clean bixbyite In$_2$O$_3$(111) surface, Cl atom (bonded to 2 In of the surface) of reacted BCl3 (split into BCl2 (on O) and Cl (on In)), adsorbate coverage of 0.56 per nm² by r2SCAN+rVV10 (remark: other products may be lower) => shortest bond length Cl-In (to the surface) 2.64 Å, longest bond length Cl-In (to the surface) 2.81 Å, height above the adsorbate-free surface's top heavy atom 0.8 Å